DFT results

Nb₃S₄ in P3̄m1, #164, Mo_Nb (site 1 of 2), sublattice concentration 1/12 | BEEF-vdW | substitution energy 1.3 eV
Sc6Si2C in Fm-3m, (111) surface, 10.0 Å film | HSE | calculated band gap 0.0 eV
CsSnBiBr₆ in P3̄1c, #163 | PET-OMAD-S+D3(BJ) (machine-learned potential) (remark: doubtful: it relaxed to a cell whose proportions differ from the given one's by over 8%) | formation energy -1.2 eV/atom
SrLa2 in I4/mmm, (110) surface, 7.9 Å film | HSE (remark: doubtful: it includes the strain energy of another functional's geometry) | surface energy 0.6 J/m2
Co₃RhTe₄Br₄ in R3m, #160 | HSE | electron effective mass 0.53 m_e
RbSnCl₃ in P2₁/m, #11, (100) surface, d_slab = 16.5 Å | HSE | ionization potential 6.4 eV
Ag₂GeS₂Te in Imm2, #44 | r²SCAN | calculated band gap 0.4 eV
BaPt₂In in P6₃/mmc, #194, (101̄0) surface, d_slab = 12.0 Å | HSE | work function 3.4 eV
FrCrSe₂, (11-20) film, thickness ≈ 8 Å, indices referred to the ordered cell | GGA-PBEsol | ionization potential 2.9 eV
Sc6TeO12 in R-3, (10-11) surface, 11.8 Å film | HSE | calculated smallest direct gap 4.765 eV
K₂ZrF₆ in C2/c, #15, (010) surface, d_slab = 11.4 Å | r²SCAN | electron affinity 1.2 eV
Ti₂Te in I4/mmm, #139, (100) surface, d_slab = 8.7 Å | HISS | density of states within about 0.2 eV of the Fermi level 0.450 states/eV per atom